WC predicts that a (001) slab of CoPSe [Pbca, no. 61] (d_slab = 5.5 Å) has a workfunction of 4.8 eV.
In experiments on Cu3Ge (ε1, orthorhombic, Pmmn), the work function is 4.47 eV (film, epitaxial on c-plane sapphire, average, calibrated against HOPG, KPFM). DFT-r2SCAN predicts that a (111) slab of Cu3Ge [Pm-3m, no. 221] (d_slab = 14.8 Å) has a workfunction of 4.8 eV.
DFT-PBEsol predicts that a (100) slab of La5PSe4 [I4/mmm, no. 139] (d_slab = 8.5 Å) has a workfunction of 2.5 eV.
DFT-HSE06 predicts that a (010) slab of AgGa4Al3 [C2/m, no. 12] (d_slab = 5.8 Å) (remark: doubtful: the cells may differ in a second way, such as a distortion that only some of them made, so their differences needn't come from the stated change) has a workfunction of 4.3 eV.